First-principles data

copper antimony ditelluride (CuSbTe2) (space group No. 156) by r²SCAN => calculated bandgap energy 0.52 eV
MnPtO4 (space group No. 10) by r2SCAN+U (remark: the magnetic order is undecided) => largest local moment 2.76 Bohr magnetons, volume magnetization μ_0M 0.60 T, Fermi-level spin polarization magnitude 33 %, energy change from FM to the most stable non-FM ordering 1 meV per magnetic atom
elemental silicon-III, (111)-oriented surface by r²SCAN => surface energy per unit area 1.28 J/m2; vs experiment: Si (Fd-3m): surface energy = 1.24 J/m² ((111) face, at low temperature)
samarium disulfide (SmS2) (space group No. 12), temperature: 300, mass of: S, mass: 133.0 by Boltzmann equation in r2SCAN, with S's mass set to 133 => average lattice thermal conductivity at 300 K (BTE, r2SCAN) with the atomic mass of one element changed 4.89 W/m·K, maximum directional κ_L at 300 K from the r2SCAN phonon Boltzmann transport equation with one element's mass modified 5.39 W/m·K, smallest principal component of the lattice thermal conductivity tensor at 300 K from the Boltzmann transport equation with r²SCAN and a modified mass for one element 4.19 W/m·K, r2SCAN-BTE phonon thermal conductivity anisotropy factor (highest/lowest direction) at 300 K after changing the atomic mass of one element 1.29, r2SCAN BTE isotope-pure κ_ph at T = 300 K, averaged over directions, with one element assigned a different mass 4.95 W/m·K, mean fractional linewidth ⟨Γ/ω⟩ at T = 300 K from the phonon BTE (r2SCAN, one element assigned a different mass) 1.21 %
HfTi3N (space group No. 31) by r²SCAN => rms Fermi velocity 1.95 10⁵ m/s, plasma frequency ω_p along a 1.96 eV, Drude plasma frequency for E ∥ b 1.22 eV, Drude plasma frequency for E ∥ c 2.37 eV
CaSbS2F (space group Pca21) by DD-r2SCANH with spin-orbit coupling => offset of the lowest direct gap above the band gap computed with DD-r²SCANH 0.03 eV
CrMnSi4 (space group No. 22) by r²SCAN => cell volume per atom 11.6 Å³/atom
GeTe (space group P213) by r2SCAN+rVV10 => B_0 23 GPa; vs experiment: GeTe (R3m): bulk modulus = 49.9 GPa